Simulation summary

amorphous InGaZnO4 with a low mass density of 5.24 g cm⁻³, O vacancy holding one H (charge 0; as H on metal; the missing O was bonded to 1 In and 2 Zn; nearest metals Zn at 1.8 Å, In at 1.9 Å, Zn at 2.1 Å, Zn at 2.5 Å and Zn at 3.2 Å) by HSE (remark: not checked against measurements; a learned potential made the glass) => energy with respect to the mean of the two adjacent charge states (positive means this state is never stable) 0.93 eV
isolated Ti adatom on an unsupported 1T-PtS2 monolayer by dielectric-dependent range-separated hybrid r2SCAN (remark: depends on the cell's size; the same atoms are lower as another defect; such values missed their lab check) => (−1/0) charge transition level above the VBM 2.81 eV, (−1/0) charge transition level below the CBM 0.35 eV, vacuum-referenced (0/-1) charge transition level -4.46 eV
α-quartz SiO2(0001) with 9.7 F per nm², recoil ejection of F from the surface, kick along the outward normal to the F atom, which has 1 F-Si bond to the surface and is outermost, 1.44 nm² cell at 0 K by RPBE on r2SCAN geometries (remark: not checked against measurements) => frozen-geometry removal energy E_rem of neutral F 6.68 eV
pair of neutral Al and Os atoms in vacuum, lowest electronic state found, the interaction energy over the bare nuclei's repulsion by scalar-relativistic r2SCAN (remark: not checked against measurements) => screening function φ(0.25 Å) 0.163, screening function φ(0.3 Å) 0.125, screening function φ(0.35 Å) 0.0975, screening function φ(0.4 Å) 0.0776, screening function φ(0.45 Å) 0.0622, screening function φ(0.5 Å) 0.0500
CH3CH2C_ads on molybdenum (110) by optB88-vdW//rev-vdW-DF2 (remark: the same calculation in rev-vdW-DF2 missed its lab check) => formation energy relative to CH4(g) and H2(g) 1.24 eV
•N≡Si2Ga center near the Si3N4 interface with polar Al0.25Ga0.75N surfaces, 1.1 Å into the amorphous Si3N4 from interface 1, the metal face, (0001), of Al0.25Ga0.75N against Si3N4, total charge 0, reaction: N• + H2 → N-H + H by r2SCAN + transition-state theory with a kT/h prefactor (remark: one path at one site in one model; the released atom ends up bonded, not free; more than one step, with one saddle converged; not checked against measurements) => log₁₀ of the forward reaction rate (s⁻¹) including zero-point energy at 125 °C 10.9, log₁₀ of the forward reaction rate (s⁻¹) including zero-point energy at 400 °C 11.9, base-10 logarithm of the reverse rate constant (s⁻¹) including zero-point energy at 125 °C -10.6, base-10 logarithm of the reverse rate constant (s⁻¹) including zero-point energy at 400 °C -0.8
O solute at the Σ13 (320)/[001] symmetrical tilt grain boundary of fcc Cu, one solute atom per 0.69 nm² by r²SCAN (remark: only its sign was checked against measurements) => Rice-Wang ΔW_sep per solute, most favorable free-surface site on either side of the fracture (< 0 embrittling) -1.02 eV, change in the Griffith work of interfacial separation due to the solute (most stable site on either fracture surface) -0.24 J/m²
SiF(ads) layer on C49-TiSi2(021) (Si-term., a < c < b), 1.36 nm² cell by RPBE//rev-vdW-DF2 (remark: not checked against measurements; the surface itself rearranges) => adlayer energy of formation normalized per adsorbate, 5.9 adsorbates per nm², reference gases HF, SiH4 and H2 -1.01 eV, adlayer energy of formation normalized per adsorbate, 7.4 adsorbates per nm², reference gases HF, SiH4 and H2 -0.95 eV, adlayer energy of formation normalized per adsorbate, 9.6 adsorbates per nm², reference gases HF, SiH4 and H2 -0.87 eV
substitutional Cl on one Al site 2.9 Å below the Al-terminated NiAl(100) surface by rev-vdW-DF2 (remark: this method missed its lab check on pure metals; run without spin, though it may be magnetic) => segregation energy ΔE_seg referenced to a like site 5.7 Å beneath the surface (negative values favour this site) -0.48 eV
BH3_ads on rhodium (211) by RPBE//rev-vdW-DF2 (remark: the same calculation in rev-vdW-DF2 missed its lab check on binding energies) => harmonic Gibbs free energy of adsorption at 10 Pa and 200 °C -1.00 eV, harmonic Gibbs free energy of adsorption at 10 Pa and 300 °C -0.75 eV, harmonic Gibbs free energy of adsorption at 10 Pa and 400 °C -0.51 eV
bare (0001)-oriented β-Si3N4 surface, band of the C-H stretch of CH3 bonded to N (the 3rd highest in wavenumber of 3 such; one mode per cell) at the reacting site after the step Hf(NEtMe)4 → Hf(NEtMe)3* + NEtMe*, 1.5 nm² cell by rev-vdW-DF2 (remark: not checked against measurements; the product may have lower forms) => IR intensity per cell from the dynamic dipole normal to the surface 15 km/mol
clean (0001) surface of ruthenium, reaction TiCl4 → TiCl4* (between the inhibitors) at a full inhibitor layer of butanethiol (bound by BuSH → C4H9S* + ½ H2; 5.7 per nm²), less one molecule per cell,, 1.57 nm² cell by r2SCAN+rVV10 (remark: not checked against measurements; the adsorbed precursor is ionized, so this holds only at about one per cell; the inhibitors move aside, over an unknown barrier; the top may be a constrained point on the way into the layer) => Ea from the adsorbed state 0.74 eV
uncovered NiO(100) substrate, recoil ejection of O from the surface, kick along the outward normal to the O atom, which has 5 O-Ni bonds to the surface and is outermost, 1.38 nm² cell at 0 K by HSE06 on r2SCAN geometries (remark: not checked against measurements) => frozen-geometry removal energy E_rem of neutral O 6.96 eV
a-GaZnO (Ga:Zn = 2:1), Ga atom (bonded to 4 O at 1.83 to 1.90 Å) (the highest in coupling of 3 such), defect-free, quenched sample 1 by LAK on r2SCAN geometries (remark: such values missed their lab check; a learned potential made the glass) => NQCC C_Q for Ga-71 9.6 MHz
D022 Al3Ti(112) / 7.3 O atoms per nm² / D022 Al3Ti(112) junction, listed from the bottom up, close-packed rows parallel, the two leads aligned by r²SCAN (remark: an idealized interface; a lower structure may exist) => minimum O–Al separation 1.79 Å, minimum O–Ti separation 1.96 Å
Al2O3 on Al0.25Ga0.75N(0001), O vacancy (charge +2; 1.1 Å into the amorphous Al2O3 from the interface at the N face (000-1) of Al0.25Ga0.75N; nearest its centre are Al at 2.1 Å, Al at 2.5 Å and O at 2.5 Å) in a stack by PBEsol on HSE06 geometries (remark: atoms' shifts narrowly missed their lab check; one small model of the interface; the glass has partly ordered; includes a wider rearrangement of the stack) => defect-induced Al 2p BE shift in the initial-state approximation (one atom, 2.1 Å from the defect center) 0.96 eV, initial-state Al 2p BE shift due to the defect for the atom with the lower of 2 distinct values 2.5 Å from its center 0.28 eV, defect-induced Al 2p BE shift without final-state effects (one atom 2.5 Å from the defect center, higher signed value of the 2 site types there) 1.59 eV, defect-induced O 1s BE shift in the initial-state approximation (one atom, 2.5 Å from the defect center) 1.02 eV, defect-induced N 1s BE shift in the initial-state approximation (one atom, 2.6 Å from the defect center) 0.89 eV, defect-induced O 1s BE shift in the initial-state approximation (one atom, 2.6 Å from the defect center) 0.05 eV
aqueous silicon nitride etch step in which water breaks the Si-N bond of the model cluster Si(NHSiH3)2(OH)-NHSiH3 with the help of ethylene diamine, 3 further explicit waters, etchant at 1 mol/L, associative path by LC-ωPBE-D3(BJ)/SMD//B3LYP-D4 (remark: this method missed its lab check; ωB97M-V's Si-N barriers are far below those from measured etch rates) => largest free energy barrier at 25 °C measured from the reactants or any preceding minimum 65.3 kJ mol⁻¹, log10 of the per-bond transition state theory rate in s⁻¹ at 25 °C in 1 M etchant 1.3
fluorine-terminated bixbyite-type Y2O3(111) with a F surface density of 3.1 nm⁻², reaction Y* + 3 F* + 3 Sn(acac)2(g) → Y vacancy + Y(acac)3(g) + 3 SnF(acac)(g) at a top Y atom (originally bonded to 3 O and 3 F), 1.94 nm² cell by ωB97M-V//r2SCAN+rVV10 (remark: r2SCAN+rVV10 missed its lab check on which materials etch) => overall reaction energy per removed atom 6.94 eV
atomic Br surface species on the Si-terminated (110) face of Mo3Si by RPBE//rev-vdW-DF2 (remark: the same calculation in rev-vdW-DF2 missed its lab check on binding energies) => harmonic Gibbs free energy of adsorption at 10 Pa and 200 °C -1.47 eV, harmonic Gibbs free energy of adsorption at 10 Pa and 300 °C -1.27 eV, harmonic Gibbs free energy of adsorption at 10 Pa and 400 °C -1.07 eV
gaseous LaCp3, name: tris(cyclopentadienyl)lanthanum by ωB97X-D3(BJ) => Hirshfeld charge on La 0.63 e, q_Hirshfeld per Cp ligand -0.21 e
an adlayer of atomic F on Si-terminated NbSi2(10-12), 1.53 nm² cell by rev-vdW-DF2 (remark: not checked against measurements; the surface itself rearranges; may be far too high, as forms that rebuild the surface were set aside) => adsorbate formation energy averaged over the layer, 16.3 nm⁻², with the chemical potential set by F2(g) -3.87 eV, adsorbate formation energy averaged over the layer, 17.6 nm⁻², with the chemical potential set by F2(g) -3.86 eV, adsorbate formation energy averaged over the layer, 19.6 nm⁻², with the chemical potential set by F2(g) -3.78 eV
gaseous Ni(MeCp)H, name: hydrido(methylcyclopentadienyl)nickel by binary-encounter-Bethe (BEB) theory on Hartree-Fock orbitals with an ωB97M-V threshold (remark: not checked against measurements; its ionization threshold is unsure; Hartree-Fock's electronic state may differ from DFT's) => peak electron-impact total ionization cross section (TICS) 15.9 Å², electron energy at which the ionization cross section peaks 78 eV
otherwise H-terminated Ge(001)-(2×1), reaction SiH2* → Si* + H2(g) (elimination from an adsorbed fragment; the group's H leaves with one of its own H atoms) bridging the two atoms of one dimer (Ge and Ge), 2.56 nm² cell by rev-vdW-DF2//r2SCAN+rVV10 (remark: not checked against measurements; a higher saddle may lie on the way; the saddle covers only part of the step) => ΔE‡ 1.62 eV, reverse reaction barrier relative to the adsorbed product state 0.51 eV
gaseous Si(nPr)F2, name: difluoro(propyl)silicon by CCSD(T)//ωB97X-D3(BJ) => adiabatic electron affinity (EA_a) 1.68 eV
trimethylaluminium on clean GaAs(110), coverage 0.74 per nm², intact by r2SCAN+rVV10 => deformation energy of the substrate 0.58 eV, energy cost of distorting the adsorbate from its free geometry to its adsorbed geometry 2.40 eV, interaction energy (E_int) of the distorted fragments, adsorbate and surface -4.21 eV, nonlocal dispersion contribution to the adsorption energy -0.36 eV
pristine (0001) facet of Co, ordered monolayer of the carboxylic acid C5H10O2 (R-COOH → RCOO* + ½ H2, R = butyl), 3.81 molecules per nm², 1 per cell by rev-vdW-DF2 (remark: not checked against measurements; uncertain by about 0.2 μB) => coating-induced spin moment change of the ferromagnetic slab -0.1 μB per molecule
substitutional N on a threefold-coordinated Ge site with three Ge neighbors near the Al2O3/Ge(001) interface, 0.3 Å into the Ge from interface 1, the upper (001) face of Ge against Al2O3 by HISS (remark: one site in one model; shallow levels aren't counted; the defect moves or rebonds away from this site) => most stable defect charge state with the Fermi energy at the top of the germanium valence band 2 e, q(EF = EC), Ge -1 e
pristine tungsten (110) substrate, C atom (in C2H5Zn; bonded to 3 H and C) of reacted ZnEt2 (split into C2H5Zn (on W) and C2H5 (on W)), coverage 0.88 per nm² by PBEsol ΔSCF on r2SCAN+rVV10 geometries (remark: its lab check passed, but had no case like this; other products may be lower; a charge-transfer final state, so the main line may lie higher) => EB(C 1s) (EF = 0, calibrated to one experimental line) 284.30 eV
Ta3Be2 in P4/mbm by RPBE (remark: not checked against measurements; the phonons aren't converged) => λep 0.582, electron–phonon transport coupling parameter λtr for current along a 0.591, λtr,c 0.645, ωln (log-averaged phonon frequency) 15.1 meV
isolated slab of 6 cation layers cleaved from bulk rutile TiO2 (P42/mnm) along the (101) plane, at +2% biaxial strain, bare by one-shot HSE06 on r2SCAN+rVV10 orbitals and geometries (remark: not checked against measurements; the k-mesh can miss a band edge) => mean IE of the two faces 7.59 eV
the aqueous cleavage of the Ta-O bond of TaO(OH)2-OTaO(OH)2 (a cluster model of Ta2O5) by acetic acid, 3 further explicit waters, etchant at 1 mol/L, a path on which the metal first binds the new group by ωB97M-V/SMD//B3LYP-D4 (remark: this method missed its lab check; the metal has fewer neighbors than in many solids, so may react far more easily than its film; the metal may hold too few waters; ωB97M-V's barriers on metals are below measured ones; forms with a further bridge, which can be much lower, were left out) => contribution of the gas-phase electronic energy to Δ‡G at T = 25 °C 50.8 kJ mol⁻¹, implicit solvation contribution to the free energy barrier at 25 °C 23.1 kJ mol⁻¹, zero-point correction to the Gibbs free energy barrier at 25 °C 0.0 kJ mol⁻¹, thermal enthalpy part of the Gibbs energy barrier at 25 °C -3.2 kJ mol⁻¹, entropic barrier −TΔS‡ at 25 °C 6.1 kJ mol⁻¹
monoclinic hafnium oxide, vacant O site adjacent to a C-on-O substitution, charge +1, spin 1/2, on the O site with 4 Hf at a mean 2.20 Å and the O site with 3 Hf at a mean 2.08 Å, about C1 symmetry, nucleus: O with 3 Hf at 2.01 to 2.17 Å, 3.03 Å from the atom with the most spin by r2SCAN on HSE06 geometries (remark: this charge is never the stable one; in a test radical the isotropic part was over 25% off the all-electron value) => isotropic ¹⁷O HFCC -5.63 MHz, ¹⁷O axial hyperfine parameter b with A∥ = a + 2b -4.04 MHz